Calculated properties

* Y4SiPTe2 (P2/m), neutral carbon interstitial (C_i), 32-site supercell, all Δμ = 0 relative to the elemental phases: r2SCAN+SOC (remark: doubtful: it includes the strain energy of another functional's geometry) defect formation energy 1.81 eV
* (100)-oriented orthorhombic TlO4Cl surface (Pnma), film 9.3 angstroms in thickness: r2SCAN meta-GGA ionization energy 7.41 eV
* Au8Ca8ZrBa15 (I4mm): r2SCAN+SOC density of states within about 0.4 eV of the Fermi level 0.976 states/eV per atom
* (11-20)-oriented SnAuNiSb surface (P3m1), film 6.2 angstroms in thickness: r2SCAN meta-GGA density of states within about 0.2 eV of the Fermi level 0.639 states/eV per atom
* CaZn2Al2 (I4/mmm), (100) surface, 8.2 Å film: DFT-LDA (remark: doubtful) density of states within about 0.2 eV of the Fermi level 0.464 states/eV per atom
* AuMn3N (Pm-3m), substitutional arsenic on the nitrogen site (AsN), 1 in every 8 substituted: DFT (PBEsol) (remark: not the ground state) substitution energy 4.72 eV
* (111)-oriented L12 Rh3Ta surface, film 8.9 angstroms in thickness: vdW-DF3-opt1 work function 5.17 eV
* (110)-oriented HgCu2GeS2Te2 surface (Fmm2), film 8.7 angstroms in thickness: HSE06 hybrid DFT (remark: doubtful: the cells may differ in a second way, such as a distortion that only some of them made, so their differences needn't come from the stated change) electron affinity 4.72 eV
* AlLi2BSe4 (C2): evGW0@r2SCAN theoretical band gap 3.95 eV
* L12 Cu3Au (Pm-3m), substitutional zinc on the copper site (ZnCu), 1 in every 24 substituted: r2SCAN meta-GGA density of states within about 0.4 eV of the Fermi level 0.290 states/eV per atom
* Sn3GaIn2Ag2 (C222): DFT (PBEsol) density of states within about 0.4 eV of the Fermi level 0.378 states/eV per atom
* W2VGe3Si3 (I4mm): MACE-MPA-0 (machine-learned potential) (remark: without LO-TO splitting) top optical phonon 358 cm-1
* NiAgSO4F (P-1): r2SCAN meta-GGA largest spin moment on one atom 1.721 μB
* (110)-oriented AlAgAuY surface (F-43m), film 7.1 angstroms in thickness: TASK work function 3.25 eV
* Al5GaIn2N8 (Cm): GW (G0W0@PBE) theoretical widest gap near the Fermi level 2.964 eV, theoretical gap between filled and empty levels 2.964 eV
* (11-20)-oriented Ni3Pd2Co2 surface (R3m), film 3.9 angstroms in thickness: DFT (PBEsol) density of states within about 0.2 eV of the Fermi level 1.564 states/eV per atom, largest spin moment on one atom 2.058 μB